Calculated properties

## HfZrMoZn (space group F-43m, No. 216)
r2SCAN meta-GGA results
lattice constant a: 6.646 angstrom
mass density: 9.754 g/cm^3
nearest-neighbor distance averaged over all atoms: 2.878 angstrom
minimum interatomic distance: 2.878 angstrom

## HfZrVS6 (space group R3, No. 146)
r2SCAN+D3(BJ) results
lattice constant a: 6.133 angstrom
c-axis lattice parameter: 17.30 angstrom
mass density: 4.536 g/cm^3
nearest-neighbor distance averaged over all atoms: 2.441 angstrom
mean interlayer distance: 5.765 angstrom

## KLaSiS4 (space group P21), Ca substituting for K, 1 in 4
r2SCAN meta-GGA results
lattice constant a: 6.665 angstrom
unit-cell parameter b: 6.577 angstrom
c-axis lattice parameter: 8.337 angstrom
avg. dopant–NN distance (8 neighbors): 3.172 angstrom
ΔV_atom/V_atom: -4.893 %

## Nb2TiMoC4 (space group I-4m2)
r2SCAN meta-GGA results
lattice constant a: 4.416 angstrom
c-axis lattice parameter: 8.809 angstrom

## B2PSb (space group R3m, No. 160), Si replacing P (Si(P)) (site 2 of 2), 1 of 18 replaced
r2SCAN meta-GGA results
lattice constant a: 3.471 angstrom
c-axis lattice parameter: 34.16 angstrom
avg. dopant–NN distance (4 neighbors): 2.095 angstrom
ΔV_atom/V_atom: 0.041 %

## CoPdSi (space group P4/nmm, No. 129)
r2SCAN meta-GGA results
lattice constant a: 3.546 angstrom
c-axis lattice parameter: 5.980 angstrom

## CuBC4N4 (space group P-43m, No. 215), Ru replacing Cu (Ru(Cu)), 1 of 4 replaced
HSE06 hybrid DFT results
lattice constant a: 5.472 angstrom
avg. dopant–NN distance (4 neighbors): 2.091 angstrom
ΔV_atom/V_atom: 1.918 %

## In2Al2P3As (space group Fmm2, No. 42), Ge replacing As (Ge(As)), 1 of 4 replaced
r2SCAN meta-GGA results
lattice constant a: 8.028 angstrom
unit-cell parameter b: 8.132 angstrom
c-axis lattice parameter: 11.58 angstrom
avg. dopant–NN distance (4 neighbors): 2.530 angstrom
ΔV_atom/V_atom: 0.250 %

## Fe2GaAl (space group Pm-3m, No. 221), Ge replacing Ga (Ge(Ga)) (site 1 of 2), 1 of 8 replaced
r2SCAN meta-GGA results
lattice constant a: 5.866 angstrom
ΔV_atom/V_atom: -0.224 %

## Hf3In4 (space group P4/mbm)
r2SCAN meta-GGA results
lattice constant a: 10.21 angstrom
c-axis lattice parameter: 3.113 angstrom
mass density: 10.18 g/cm^3
nearest-neighbor distance averaged over all atoms: 3.049 angstrom
mean bond length at the Hf site for 10-fold coordination: 3.094 angstrom

## Rb2CdCl2Br2 (space group I4/mmm)
HSE06 hybrid DFT results
lattice constant a: 5.293 angstrom
c-axis lattice parameter: 17.05 angstrom
mass density: 3.574 g/cm^3
nearest-neighbor distance averaged over all atoms: 2.911 angstrom
minimum interatomic distance: 2.647 angstrom

## CuCoGaO4 (space group Imma, No. 74), Ni replacing Co (Ni(Co)), 1 of 4 replaced
r2SCAN meta-GGA results
remark: not the ground state
lattice constant a: 5.834 angstrom
unit-cell parameter b: 5.893 angstrom
c-axis lattice parameter: 8.271 angstrom
avg. dopant–NN distance (4 neighbors): 1.932 angstrom
ΔV_atom/V_atom: -0.077 %

## BaUSi2O8 (space group Cmcm, No. 63)
DFT (PBEsol) results
lattice constant a: 5.657 angstrom
unit-cell parameter b: 16.45 angstrom
c-axis lattice parameter: 7.660 angstrom

## La2Pd3AgP4 (space group P-4m2, No. 115), As replacing P (As(P)) (site 3 of 3), 12.5% As-doped
r2SCAN meta-GGA results
lattice constant a: 4.385 angstrom
c-axis lattice parameter: 9.726 angstrom
avg. dopant–NN distance (5 neighbors): 2.655 angstrom
ΔV_atom/V_atom: 1.235 %

## SnGe7 (space group P-4m2, No. 115), Ga replacing Sn (Ga(Sn)), 1 of 4 replaced
r2SCAN meta-GGA results
lattice constant a: 4.062 angstrom
c-axis lattice parameter: 11.59 angstrom
avg. dopant–NN distance (4 neighbors): 2.449 angstrom
ΔV_atom/V_atom: -1.709 %

## Mg2ScWO6 (space group R3, No. 146)
r2SCAN meta-GGA results
lattice constant a: 5.180 angstrom
c-axis lattice parameter: 14.04 angstrom

## ZnTe (space group P6_422, No. 181), Re replacing Zn (Re(Zn)), 1 of 12 replaced
r2SCAN meta-GGA results
lattice constant a: 4.215 angstrom
c-axis lattice parameter: 9.795 angstrom
avg. dopant–NN distance (4 neighbors): 2.767 angstrom
ΔV_atom/V_atom: -2.564 %

## Hf2ZrSnS8 (space group C2/m, No. 12)
r2SCAN+D3(BJ) results
lattice constant a: 13.45 angstrom
unit-cell parameter b: 3.644 angstrom
c-axis lattice parameter: 12.69 angstrom
mass density: 5.010 g/cm^3
nearest-neighbor distance averaged over all atoms: 2.539 angstrom
cell angle beta (conventional cell): 118.6 degrees

## Ag3Cu2 (space group I4/mmm), Ni substituting for Cu, 1 in 10
r2SCAN meta-GGA results
lattice constant a: 2.858 angstrom
c-axis lattice parameter: 18.25 angstrom
avg. dopant–NN distance (12 neighbors): 2.652 angstrom
ΔV_atom/V_atom: -0.359 %

## Mo2SSe2Te (space group P3m1, No. 156), Bi replacing Te (Bi(Te)), 1 of 4 replaced
r2SCAN+rVV10 results
lattice constant a: 3.316 angstrom
c-axis lattice parameter: 13.30 angstrom
avg. dopant–NN distance (3 neighbors): 2.893 angstrom
ΔV_atom/V_atom: 0.135 %

## CoCr2Se4 (space group C2/m, No. 12)
DFT (PBEsol) results
lattice constant a: 12.34 angstrom
unit-cell parameter b: 3.597 angstrom
c-axis lattice parameter: 6.193 angstrom
mass density: 6.606 g/cm^3
nearest-neighbor distance averaged over all atoms: 2.438 angstrom
cell angle beta (conventional cell): 118.8 degrees

## Bi2O3 (space group Pbcn), Ge substituting for Bi, 6.25% Ge
r2SCAN meta-GGA results
lattice constant a: 11.68 angstrom
unit-cell parameter b: 5.457 angstrom
c-axis lattice parameter: 5.523 angstrom
avg. dopant–NN distance (5 neighbors): 1.870 angstrom
ΔV_atom/V_atom: -0.263 %

## La5In3O (space group Fmmm, No. 69)
r2SCAN meta-GGA results
lattice constant a: 12.16 angstrom
unit-cell parameter b: 12.16 angstrom
c-axis lattice parameter: 15.02 angstrom

## hexagonal Tb2O3
DFT (PBEsol) results
lattice constant a: 3.662 angstrom
c-axis lattice parameter: 5.765 angstrom
mass density: 9.075 g/cm^3
nearest-neighbor distance averaged over all atoms: 2.271 angstrom
minimum interatomic distance: 2.202 angstrom
experimental value: Tb2O3 (cubic, Ia-3): density 7.81 g/cm³